Simulation summary

With harmonic transition-state theory on RPBE//rev-vdW-DF2, we obtain for isomerization of the cyclic adsorbate cyclo[CCCH(O)CHCHCH]* to ring-opened CHCHCHCCCHO* on Mo(110) a log10 of the forward rate constant in s⁻¹ at 200 °C of 4.4, a log10 of the forward rate constant in s⁻¹ at 300 °C of 6.0, a log10 of the forward rate constant in s⁻¹ at 400 °C of 7.1 and a lg(k_rev/s⁻¹) at 300 °C of -1.6.